| formula | symmetry | case | method | remark | result |
|---|---|---|---|---|---|
| orthorhombic Ag5Au2SnSb | No. 44 | - | PET-OMat-S (machine-learned potential) | - | volume 20.4 Å³ per atom |
| tetragonal RbKBrI | No. 123 | +1.6% biaxial strain parallel to (110) | PBEsol | - | lattice constant a 4.922 Å; lattice constant c 7.147 Å; density 3.178 g/cm³; mean distance to the nearest neighbour 3.446 Å; shortest distance from K to its first shell of neighbours 3.446 Å; longest distance from K to its first shell of neighbours 3.573 Å |
| monoclinic Zr6MoWN12 | No. 8 | uniaxially strained by +1% along [010] | r²SCAN | - | calculated band gap 1.85 eV |
| Zr3W | Immm | - | r²SCAN | - | bulk modulus 114 GPa |
| rhombohedral BaNiGe2 | No. 166 | - | MACE-MPA-0 (machine-learned potential) | - | shear modulus (Hill average) 31.61 GPa; Young's modulus (Hill average) 80.99 GPa; elastic constant C11 120.6 GPa; elastic constant C12 41.91 GPa; elastic constant C13 35.30 GPa; elastic constant C33 94.38 GPa |
| trigonal AlGaN2 | No. 156 | uniaxially strained by -2.4% along [11-20] | MACE-MPA-0+D3(BJ) (machine-learned potential) | - | volume 10.8 Å³ per atom |
| rhombohedral Ca3NiMnO6 | No. 167 | -1.2% biaxial strain parallel to (11-20) | TASK | not the ground state | net moment 0.45 μB per atom |
| monoclinic Ga3Al2N3Sb2 | No. 8 | - | SevenNet-l3i5 (machine-learned potential) | - | volume 17.8 Å³ per atom |